Within HSE06 hybrid DFT, AlTaO<sub>4</sub> (P2/c, monoclinic) is found to have a calculated band gap of 5.36 eV.